Relaxed structures from a DFT study of Se on As's site next to interstitial H in GaAs (F-43m)

They can include metastable forms, forms that only their symmetry keeps from distorting, and reference structures, such as a clean host or a free molecule. Many lattices were held, and may come from another functional. Learned potentials proposed many of the starting structures, and made any amorphous part.

A supercell with the defect (31 As, 32 Ga, 1 H and 1 Se atoms), relaxed in r2SCAN:
65
Lattice="0 0 -11.3358 11.3362 0 0 0 -11.3362 0" pbc="T T T"
Ga -0.001 -5.664 -11.328
Ga 5.658 -5.658 -11.324
Ga 5.663 0 -11.328
Ga 10.821 -10.821 -10.818
As 1.497 -9.869 -9.875
As 7.07 -9.923 -9.92
H 9.9 -9.9 -9.873
As 4.252 -7.081 -9.918
As 9.923 -7.071 -9.92
As 7.082 -4.252 -9.918
As 1.421 -4.239 -9.931
As 9.869 -1.496 -9.876
As 4.24 -1.423 -9.932
Ga 0.013 -8.484 -8.49
Ga 5.665 -8.508 -8.506
Ga 2.832 -5.665 -8.502
Ga 8.508 -5.665 -8.506
Ga 0.01 -2.841 -8.49
Ga 5.666 -2.832 -8.501
Ga 2.843 -0.011 -8.491
Ga 8.485 -0.012 -8.49
As 4.251 -9.919 -7.081
As 9.914 -9.913 -7.074
As 1.411 -7.051 -7.06
As 7.095 -7.095 -7.089
As 4.261 -4.26 -7.092
As 9.919 -4.251 -7.081
As 1.413 -1.413 -7.077
As 7.052 -1.411 -7.059
Ga 5.649 -11.328 -5.651
Ga 11.323 -11.323 -5.667
Ga 2.835 -8.496 -5.676
Ga 8.506 -8.506 -5.656
Ga 5.678 -5.678 -5.676
Ga 11.329 -5.648 -5.651
Ga 2.84 -2.84 -5.687
Ga 8.496 -2.835 -5.675
As 1.419 -9.922 -4.252
As 4.26 -7.095 -4.256
As 1.441 -4.252 -4.251
As 7.094 -4.26 -4.255
As 4.252 -1.442 -4.251
As 9.922 -1.419 -4.252
As 7.074 -9.916 -4.247
As 9.916 -7.074 -4.247
Ga 0.012 -8.485 -2.851
Ga 0.01 -2.851 -2.863
Ga 2.852 -0.01 -2.863
Ga 8.485 -0.013 -2.851
Ga 5.669 -8.498 -2.826
Ga 2.841 -5.685 -2.838
Ga 8.498 -5.669 -2.826
Ga 5.684 -2.842 -2.838
As 9.886 -9.886 -1.504
As 4.248 -9.937 -1.422
As 1.419 -7.083 -1.414
As 7.065 -7.065 -1.405
As 4.258 -4.26 -1.434
As 9.936 -4.248 -1.422
Se 1.388 -1.387 -1.394
As 7.083 -1.419 -1.414
Ga 2.855 -8.492 -0.015
Ga 8.498 -8.499 -0.015
Ga 2.854 -2.855 -0.021
Ga 8.492 -2.855 -0.015

A supercell with the defect (31 As, 32 Ga, 1 H and 1 Se atoms), relaxed in HSE06:
65
Lattice="0 0 -11.3358 11.3362 0 0 0 -11.3362 0" pbc="T T T"
Ga 0 -5.665 -11.329
Ga 5.659 -5.659 -11.325
Ga 5.665 0.001 -11.329
Ga 10.821 -10.821 -10.818
As 1.497 -9.87 -9.876
As 7.071 -9.923 -9.919
H 9.894 -9.895 -9.868
As 4.252 -7.081 -9.918
As 9.924 -7.073 -9.919
As 7.081 -4.252 -9.918
As 1.421 -4.24 -9.931
As 9.869 -1.497 -9.876
As 4.24 -1.422 -9.932
Ga 0.013 -8.488 -8.491
Ga 5.666 -8.507 -8.505
Ga 2.833 -5.666 -8.501
Ga 8.508 -5.666 -8.506
Ga 0.01 -2.842 -8.49
Ga 5.667 -2.832 -8.501
Ga 2.843 -0.01 -8.49
Ga 8.487 -0.012 -8.492
As 4.251 -9.919 -7.081
As 9.915 -9.915 -7.076
As 1.412 -7.053 -7.06
As 7.093 -7.093 -7.089
As 4.259 -4.259 -7.092
As 9.919 -4.251 -7.081
As 1.413 -1.413 -7.078
As 7.053 -1.411 -7.06
Ga 5.65 -11.33 -5.652
Ga 11.325 -11.325 -5.668
Ga 2.835 -8.498 -5.674
Ga 8.506 -8.506 -5.66
Ga 5.677 -5.676 -5.673
Ga 11.329 -5.65 -5.652
Ga 2.839 -2.84 -5.686
Ga 8.497 -2.835 -5.674
As 1.419 -9.922 -4.251
As 4.258 -7.093 -4.255
As 1.438 -4.251 -4.25
As 7.093 -4.258 -4.255
As 4.251 -1.44 -4.251
As 9.922 -1.419 -4.251
As 7.075 -9.915 -4.249
As 9.915 -7.076 -4.249
Ga 0.012 -8.485 -2.851
Ga 0.01 -2.849 -2.861
Ga 2.85 -0.01 -2.862
Ga 8.485 -0.012 -2.852
Ga 5.67 -8.498 -2.828
Ga 2.84 -5.683 -2.837
Ga 8.499 -5.67 -2.828
Ga 5.683 -2.841 -2.836
As 9.885 -9.885 -1.504
As 4.248 -9.936 -1.423
As 1.419 -7.083 -1.414
As 7.067 -7.067 -1.405
As 4.257 -4.258 -1.432
As 9.936 -4.248 -1.422
Se 1.387 -1.386 -1.394
As 7.083 -1.419 -1.414
Ga 2.856 -8.492 -0.015
Ga 8.501 -8.501 -0.012
Ga 2.852 -2.853 -0.02
Ga 8.492 -2.856 -0.015

A supercell with the defect (31 As, 32 Ga, 1 H and 1 Se atoms), relaxed in PBEsol:
65
Lattice="0 0 -11.3358 11.3362 0 0 0 -11.3362 0" pbc="T T T"
Ga 5.659 -5.659 -11.323
Ga 11.333 -5.667 -11.324
Ga 5.662 -0.001 -11.327
Ga 10.826 -10.825 -10.819
As 1.502 -9.868 -9.877
As 7.074 -9.928 -9.919
H 9.889 -9.89 -9.861
As 4.253 -7.082 -9.918
As 9.922 -7.082 -9.919
As 7.083 -4.252 -9.918
As 1.42 -4.239 -9.931
As 9.869 -1.5 -9.877
As 4.237 -1.425 -9.933
Ga 0.018 -8.487 -8.492
Ga 5.668 -8.508 -8.506
Ga 2.832 -5.665 -8.502
Ga 8.509 -5.668 -8.507
Ga 0.012 -2.841 -8.488
Ga 5.667 -2.831 -8.501
Ga 2.844 -0.011 -8.49
Ga 8.488 -0.016 -8.493
As 4.252 -9.918 -7.082
As 9.917 -9.916 -7.084
As 7.094 -7.093 -7.089
As 1.409 -7.048 -7.058
As 4.261 -4.26 -7.094
As 9.918 -4.251 -7.083
As 1.413 -1.409 -7.074
As 7.049 -1.407 -7.058
Ga 11.322 -11.321 -5.666
Ga 2.836 -8.496 -5.676
Ga 8.508 -8.507 -5.664
Ga 5.677 -5.676 -5.673
Ga 2.841 -2.839 -5.688
Ga 8.496 -2.835 -5.676
Ga 5.645 -11.327 -5.647
Ga 11.328 -5.644 -5.647
As 1.419 -9.92 -4.253
As 7.074 -9.909 -4.251
As 4.258 -7.094 -4.256
As 9.911 -7.074 -4.251
As 7.094 -4.258 -4.255
As 9.92 -1.42 -4.253
As 1.442 -4.247 -4.248
As 4.249 -1.442 -4.248
Ga 0.013 -8.481 -2.856
Ga 0.015 -2.843 -2.857
Ga 2.843 -0.015 -2.859
Ga 8.481 -0.013 -2.857
Ga 5.67 -8.495 -2.826
Ga 2.84 -5.684 -2.837
Ga 8.496 -5.67 -2.825
Ga 5.684 -2.841 -2.835
As 9.894 -9.895 -1.512
As 4.25 -9.939 -1.427
As 1.418 -7.083 -1.413
As 7.07 -7.07 -1.399
As 4.258 -4.259 -1.434
As 9.939 -4.251 -1.425
Se 1.367 -1.367 -1.376
As 7.084 -1.418 -1.413
Ga 2.862 -8.492 -0.02
Ga 8.508 -8.515 -0.014
Ga 2.846 -2.85 -0.027
Ga 8.493 -2.861 -0.019

A supercell with the defect (31 As, 32 Ga, 1 H and 1 Se atoms), relaxed in RPBE:
65
Lattice="0 0 -11.3358 11.3362 0 0 0 -11.3362 0" pbc="T T T"
Ga 5.653 -5.653 -11.322
Ga 11.332 -5.666 -11.322
Ga 5.663 0 -11.325
Ga 10.833 -10.833 -10.827
As 1.511 -9.874 -9.88
As 7.079 -9.929 -9.922
H 9.895 -9.896 -9.871
As 4.253 -7.083 -9.916
As 9.922 -7.084 -9.921
As 7.083 -4.252 -9.916
As 1.424 -4.24 -9.932
As 9.874 -1.511 -9.88
As 4.239 -1.428 -9.931
Ga 0.024 -8.489 -8.494
Ga 5.672 -8.51 -8.51
Ga 2.832 -5.667 -8.5
Ga 8.509 -5.671 -8.509
Ga 0.017 -2.846 -8.487
Ga 5.669 -2.832 -8.499
Ga 2.847 -0.017 -8.487
Ga 8.49 -0.023 -8.495
As 4.253 -9.918 -7.084
As 9.918 -9.917 -7.086
As 7.093 -7.094 -7.089
As 1.405 -7.044 -7.054
As 4.261 -4.261 -7.091
As 9.918 -4.253 -7.084
As 1.411 -1.41 -7.073
As 7.045 -1.404 -7.054
Ga 11.32 -11.321 -5.666
Ga 2.836 -8.493 -5.682
Ga 8.509 -8.508 -5.667
Ga 5.676 -5.677 -5.671
Ga 2.839 -2.839 -5.688
Ga 8.494 -2.837 -5.681
Ga 5.638 -11.324 -5.64
Ga 11.325 -5.638 -5.64
As 1.424 -9.921 -4.258
As 7.075 -9.909 -4.25
As 4.257 -7.095 -4.255
As 9.91 -7.075 -4.25
As 7.094 -4.258 -4.255
As 9.922 -1.427 -4.257
As 1.442 -4.24 -4.24
As 4.241 -1.442 -4.24
Ga 0.02 -8.48 -2.861
Ga 2.835 -0.013 -2.85
Ga 8.481 -0.02 -2.863
Ga 5.672 -8.494 -2.825
Ga 2.839 -5.684 -2.836
Ga 8.495 -5.671 -2.825
Ga 0.015 -2.834 -2.848
Ga 5.685 -2.839 -2.836
As 9.901 -9.901 -1.523
As 4.252 -9.939 -1.427
As 1.417 -7.082 -1.411
As 7.069 -7.067 -1.397
As 4.252 -4.252 -1.435
As 9.94 -4.252 -1.426
As 7.083 -1.418 -1.413
Se 1.345 -1.342 -1.353
Ga 2.864 -8.491 -0.023
Ga 8.513 -8.517 -0.024
Ga 8.491 -2.864 -0.023
Ga 2.838 -2.84 -0.029
